Calculated properties

- Zr2Pt3Al in R-3m: DFT-r2SCAN enthalpy of formation -1.06 eV atom⁻¹
- Y₂GeTe in I4₁/amd, No. 141: DFT-PBE enthalpy of formation -1.18 eV atom⁻¹
- V₃CoB₂ in Amm2, No. 38: DFT-PBE enthalpy of formation -0.59 eV atom⁻¹
- barium cuprate in Cmcm, No. 63: DFT-r2SCAN enthalpy of formation -1.86 eV atom⁻¹